Simulation summary

| compound | space group | case | method | remark | result |
|---|---|---|---|---|---|
| cubic AlAs | - | interstitial Mn, at the lowest point of the migration energy curve | PBEsol | not checked against measurements | triply degenerate eigenvalue of the elastic dipole tensor (q = +2, EF = Ev, > 0 for dilatation of the crystal) 4.7 eV |
| zinc-blende CdTe | F-43m | I on Te's site, in its lowest form at each charge | DD-r2SCAN | not checked against measurements | triply degenerate eigenvalue of the elastic dipole tensor (q = +1, EF = Ev, > 0 for dilatation of the crystal) 3.7 eV |